| compound | space group | system | theory | ⁶⁷Zn electric quadrupole coupling e²qQ/h [MHz] | site spin magnetisation (Voronoi-cell integration) [electrons] |
|---|---|---|---|---|---|
| zinc(II) oxide (ZnO) | - | V_{O}-V_{Zn} associate, charge +2, spin 1, about Cs symmetry, nucleus: Zn with 4 O at 1.90 to 2.00 Å, 4.69 Å from the atom with the most spin | PBEsol on HSE06 geometries | -12.1 | 0.012 |
| IGZO (InGaZnO₄) | #10 | N_{O}, Ga and Zn ordered in rows, charge 0, spin 1/2, on the O site with 2 Ga and 2 Zn at a mean 2.03 Å, about Cs symmetry, nucleus: Zn with 1 N at 1.98 Å and 3 O at 1.98 to 2.00 Å, 1.98 Å from the atom with the most spin | PBEsol on HSE06 geometries | -11.9 | 0.013 |